DFT results

When a Zn atom (neighbours O at 1.87, 1.92, 1.99 and 2.43 Å; nearest metal Zn at 2.60 Å; 2.4 Å from the defect) at interstitial H (charge +1; as a hydroxyl; nearest metals Zn at 2.4 Å, Zn at 2.4 Å, Zn at 2.5 Å, In at 2.7 Å and Zn at 2.7 Å) in In-Zn-O in the amorphous phase (In:Zn at. ratio 1:5) is calculated with LAK ΔSCF on r2SCAN geometries (remark: not checked against measurements; a learned potential made the glass; without the cell's charged background, about 0.2 eV higher per unit of positive charge), the core-level Zn 2p binding-energy shift (relative to its element's mean in the defect-free film) is 0.37 eV.

When a Zn atom (neighbours O at 1.95, 1.99, 2.00 and 2.24 Å; nearest metal Zn at 2.76 Å; 3.96 Å from the defect) at an O vacancy (charge +2; the missing O was bonded to 2 Ga and 2 Zn; nearest metals Ga at 1.9 Å, Zn at 2.2 Å, Zn at 2.3 Å, Ga at 3.3 Å and Zn at 3.6 Å) in Ga-Zn-O in the amorphous phase (Ga:Zn at. ratio 1:1) is calculated with r2SCAN ΔSCF (remark: not checked against measurements; a learned potential made the glass; includes a lasting rearrangement of the glass; without the cell's charged background, about 0.2 eV higher per unit of positive charge), the core-level Zn 2p binding-energy shift (relative to its element's mean in the defect-free film) is 0.83 eV.

We ran LAK ΔSCF on r2SCAN geometries on a Zn atom (neighbours O at 1.88, 1.99 and 2.00 Å; H at 1.68 Å; nearest metal Zn at 2.80 Å; 1.68 Å from the defect) at an O vacancy with two H 4.3 Å away (charge 0; as two H on metals; the missing O was bonded to 4 In; the metals nearest to the vacant site are In at 2.2 Å, In at 2.7 Å, In at 2.7 Å, In at 2.9 Å and Zn at 3.0 Å) in In-Zn-O in the amorphous phase (In:Zn at. ratio 1:2) (remark: not checked against measurements; a learned potential made the glass; includes a lasting rearrangement of the glass) and found that its core-level Zn 2p binding-energy shift (relative to its element's mean in the defect-free film) is -0.06 eV.

When a Zn atom (with a share of the trapped electrons; neighbours O at 2.02, 2.02 and 2.03 Å; nearest metal Ga at 2.43 Å; 2.66 Å from the defect) at interstitial H (charge -1; as a hydroxyl; nearest metals Ga at 2.3 Å, Ga at 2.4 Å, Ga at 2.6 Å, Zn at 2.7 Å and Ga at 3.1 Å) in Ga-Zn-O in the amorphous phase (Ga:Zn at. ratio 5:1) is calculated with LAK ΔSCF on r2SCAN geometries (remark: not checked against measurements; a learned potential made the glass; metals trap two of the electrons; without the cell's charged background, about 0.2 eV higher per unit of positive charge), the core-level Zn 2p binding-energy shift (relative to its element's mean in the defect-free film) is -0.38 eV.

When a Zn atom (with a share of the trapped electrons; neighbours O at 1.97, 1.97 and 2.03 Å; nearest metal Zn at 2.77 Å; 1.75 Å from the defect) at an O vacancy with one H 2.3 Å away (charge -1; as H on metal; the missing O was bonded to 1 In and 3 Zn; the metals nearest to the vacant site are In at 1.5 Å, Zn at 1.7 Å, Zn at 1.9 Å, Zn at 2.4 Å and Zn at 3.4 Å) in In-Zn-O in the amorphous phase (In:Zn at. ratio 1:1) is calculated with r2SCAN ΔSCF (remark: not checked against measurements; a learned potential made the glass; it may ionize in a larger cell; metals trap two of the electrons, and in HSE06 such forms are almost never as stable as charge +1; without the cell's charged background, about 0.2 eV higher per unit of positive charge), the core-level Zn 2p binding-energy shift (relative to its element's mean in the defect-free film) is -0.08 eV.